Compound  Symmetry  System  Functional  Remark  Result
aluminium arsenide (AlAs)  -  point defect Co<sub>i</sub>  r2SCAN with HSE06 band edges  a lower state may be missing; a charge may not be stable; such peaks were too low in GaN  photoluminescence peak energy for radiative recombination of a valence-band hole with the defect in charge state 0 1.21 eV
a-InGaZnO (In:Ga:Zn = 2:1:1)  -  O atom (bonded to 3 In at 2.00 to 2.11 Å), defect-free, quenched sample 5  r2SCAN with semicore states  such values missed their lab check; a learned potential made the glass  ¹⁷O quadrupolar coupling constant C_Q 4.74 MHz
H/Si<sub>0.5</sub>Ge<sub>0.5</sub>(100)-(2×1) with two H per dimer, one on each atom  -  C atom (in C2H5Zn; bonded to 3 H and C) of reacted ZnEt2 (split into C2H5Zn (on Ge) and C2H5 (on Si)), coverage 0.82 per nm²  r2SCAN on r2SCAN+rVV10 geometries  one random arrangement of the alloy; other products may be lower  Bader charge on C in the ground state 0.02 e; Bader atomic charge q(C) in the core-hole final state, hole charge counted -1.08 e; number of electrons gained by the adsorbate on core-hole formation from Bader analysis, which overestimates the charge transfer 0.27
cubic diamond (carbon)  -  substitutional vanadium atom, in its lowest form at each charge  DD-r2SCAN  -  V<sub>rel</sub> (q = 0) 10.9 Å^3; minimum dE_f/dε over defect orientations for biaxial tensile strain in the (001) plane, charge state 0 -596 meV/%; upper bound over defect orientations of the formation energy change per unit tensile biaxial strain in the (001) plane, defect charge 0 -511 meV/%; strain derivative of the defect formation energy for uniaxial stress along [110] (tensile strain positive), charge state 0, minimum over defect orientations -295 meV/%; strain derivative of the defect formation energy for uniaxial stress along [110] (tensile strain positive), charge state 0, maximum over defect orientations -253 meV/%
NMe3 adsorbed on amorphous SiO2 with 2.1 OSiMe3 and 2.1 OH per nm²  -  coverage 0.69 per nm², intact  r2SCAN+rVV10  one small patch, and a learned potential made the glass; the surface is metastable, as it has a lower form  closest nonbonded contact between adsorbate H and surface Si 3.06 Å
bare Ir(111) surface  -  Al atom (bonded to O and 2 C, and to 2 Ir of the surface) of intact adsorbed AlMe2(OiPr), coverage 0.98 per nm²  r2SCAN ΔSCF on r2SCAN+rVV10 geometries  not checked against measurements; partly dissociated, with a bond stretched by over 18%  core-level Al 2p3/2 binding-energy shift (relative to Al bonded to O and 2 C in gaseous AlMe2(OiPr), after adding the adsorbate-free surface's work function) -0.99 eV; initial-state part of the Al 2p3/2 shift (relative to Al bonded to O and 2 C in gaseous AlMe2(OiPr), after adding the adsorbate-free surface's work function) 1.75 eV; final-state (screening) part of the Al 2p3/2 shift (relative to Al bonded to O and 2 C in gaseous AlMe2(OiPr), after adding the adsorbate-free surface's work function) -2.74 eV
an isolated pair of neutral Se and Sb atoms  -  lowest electronic state found, relative to the separate atoms  scalar-relativistic MP2  not checked against measurements  interaction energy ΔE<sub>int</sub> at 0.35 Å 7012.0 eV; interaction energy ΔE<sub>int</sub> at 0.8 Å 523.6 eV; interaction energy ΔE<sub>int</sub> at 0.9 Å 319.4 eV; interaction energy ΔE<sub>int</sub> at 1 Å 199.4 eV; interaction energy ΔE<sub>int</sub> at 1.1 Å 128.0 eV; interaction energy ΔE<sub>int</sub> at 1.2 Å 83.75 eV
cubic ruthenium monoaluminide (RuAl)  Pm-3m  suspended (110)-oriented film, 0.63 nm in thickness,, 3 atomic layers, with 7.9 Cl atoms/nm² adsorbed in an ordered layer on the top face  r2SCAN  magnetic here, unlike the bulk, perhaps spuriously  relaxed interlayer spacing d_1,2 (layers numbered from the top) 2.033 Å; relaxed interlayer spacing d_2,3 (layers numbered from the top) 2.104 Å